DFT results

monoclinic HfO₂ in P2₁/c, substitutional mercury impurity at the hafnium site, charge -2 by r²SCAN => average net Bader charge of 4 hafnium atoms at a distance of 3.5 Å from the defect centre 2.64 e, Bader atomic charge at a single O site (distance to defect centre: 3.6 Å) -1.29 e, Bader atomic charge at a single Hf site (distance to defect centre: 3.9 Å) 2.62 e, Bader atomic charge at a single O site (distance to defect centre: 4.6 Å) -1.35 e